Calculated properties

* amorphous InGaZnO_x (In/Ga/Zn molar ratio 10/1/1), O atom (bonded to 3 In; 3.09 Å from the defect) at interstitial H (charge +1; as a hydroxyl; nearest metals Zn at 2.4 Å, In at 2.6 Å, Ga at 2.6 Å, In at 2.7 Å and In at 2.8 Å): DFT-r2SCAN (remark: not checked against measurements; a learned potential made the glass; without the cell's charged background, about 0.2 eV higher per unit of positive charge; with the core hole its sign may differ) initial-state chemical shift of the O 1s binding energy from its mean in the defect-free film -0.24 eV, initial-state contribution to the O 1s binding energy shift, referenced to the same atom with no defect present 0.06 eV
* c-In₂O₃, Li substitutional on In, substituting at Wyckoff site 24d with 6 O around it at a mean 2.19 Å, best-case growth environment for doping, Li and In chemical potentials -2.62 and -2.98 eV versus their elemental reservoirs: r2SCAN with HSE06 band edges (remark: not checked against measurements) energy of formation for net charge 0 with the electron chemical potential at the VBM 3.29 eV, energy of formation for net charge -2 with the electron chemical potential at the VBM 6.63 eV, defect formation energy at mid-gap 3.29 eV
* zinc blende GaSb (space group F-43m, No. 216), F substitutional on Sb, uncharged, F shifted off its lattice site, akin to an interstitial next to a vacancy, 1E20 defects per cm³, temperature 300 K, relaxation-time approx.: r2SCAN + T-matrix and Boltzmann transport (remark: this method missed its lab check) frequency below which phonons contribute 50% of κL 0.90 THz, phonon mean-free-path threshold below which 50% of heat conduction occurs 360 nm
* amorphous HfO₂ surface bearing 6.7 OH groups per nm², reaction O-H* + BuCN → O-(BuCN·H)* (BuCN = pentanenitrile), 1.19 nm² supercell, gas pressure 10 Pa: transition-state theory on HSE06-D3(BJ)//r2SCAN+rVV10 (remark: r2SCAN+rVV10 missed its lab check on sticking probabilities; one patch of a glass that a learned potential made; the product can fall back, so it assumes a further step that takes 1 s) log10 of the site-normalized net reaction rate in s⁻¹ at 150 °C, with competing channels neglected -5.1, log10 of the site-normalized net reaction rate in s⁻¹ at 250 °C, with competing channels neglected -4.6, log10 of the site-normalized net reaction rate in s⁻¹ at 350 °C, with competing channels neglected -5.9, log10 of the site-normalized net reaction rate in s⁻¹ at 450 °C, with competing channels neglected -7.3